{"compound": "ordered Mg0.5Hg0.5Te", "space_group": "Pmn21", "method": "PBEsol", "transverse elastic wave velocity in the polycrystal [km/s]": 1.439, "θD^el [K]": 148.9}
{"compound": "WAg3 intermetallic", "space_group": "Pmmm", "method": "HSE06", "transverse elastic wave velocity in the polycrystal [km/s]": 1.905, "θD^el [K]": 248.3}
{"compound": "HfZr2Ta3Mn6 intermetallic", "space_group": "Cmmm", "method": "SevenNet-l3i5 (machine-learned potential)", "transverse elastic wave velocity in the polycrystal [km/s]": 1.475, "θD^el [K]": 200.3}
{"compound": "NbCuNi6", "space_group": "Cmmm", "method": "SevenNet-l3i5 (machine-learned potential)", "transverse elastic wave velocity in the polycrystal [km/s]": 2.662, "θD^el [K]": 393.0}
{"compound": "Na4Ag2Br3Cl3", "space_group": "Amm2", "method": "PET-OMat-S+D3(BJ) (machine-learned potential)", "transverse elastic wave velocity in the polycrystal [km/s]": 1.867, "θD^el [K]": 218.3}
{"compound": "MnNbPt2 intermetallic", "space_group": "P4/mmm", "method": "HSE06", "transverse elastic wave velocity in the polycrystal [km/s]": 2.529, "θD^el [K]": 336.7}
{"compound": "Pt2Mg3In intermetallic", "space_group": "Pn-3m", "method": "PET-OMat-S (machine-learned potential)", "transverse elastic wave velocity in the polycrystal [km/s]": 1.587, "θD^el [K]": 192.9}
{"compound": "zinc nickel oxide ZnNiO2", "space_group": "Pmmm", "method": "PBEsol", "transverse elastic wave velocity in the polycrystal [km/s]": 3.270, "θD^el [K]": 521.1}
{"compound": "BAl2P2As", "space_group": "I-4m2", "method": "PBEsol", "transverse elastic wave velocity in the polycrystal [km/s]": 4.152, "θD^el [K]": 525.2}
{"compound": "AgAuCuVTe4", "space_group": "P222", "method": "PET-MAD-S 1.6 (machine-learned potential)", "transverse elastic wave velocity in the polycrystal [km/s]": 1.282, "θD^el [K]": 138.2}
{"compound": "AlGa3Sb3As", "space_group": "Pm", "method": "PBEsol", "transverse elastic wave velocity in the polycrystal [km/s]": 2.475, "θD^el [K]": 272.6}
{"compound": "thallium tin cadmium telluride Tl2SnCd2Te4", "space_group": "C2/m", "method": "PBEsol", "transverse elastic wave velocity in the polycrystal [km/s]": 1.301, "θD^el [K]": 136.4}
{"compound": "FeNi5", "space_group": "P-62m", "method": "PBEsol", "transverse elastic wave velocity in the polycrystal [km/s]": 3.221, "θD^el [K]": 489.8}
{"compound": "Cs5K3S2Se2", "space_group": "Cm", "method": "PBEsol", "transverse elastic wave velocity in the polycrystal [km/s]": 1.327, "θD^el [K]": 128.0}
{"compound": "Mg2SiGeO6", "space_group": "C2/m", "method": "PBEsol", "transverse elastic wave velocity in the polycrystal [km/s]": 4.479, "θD^el [K]": 724.0}
{"compound": "Mg2AgZnHg2", "space_group": "C2/m", "method": "HSE06", "transverse elastic wave velocity in the polycrystal [km/s]": 1.742, "θD^el [K]": 213.3}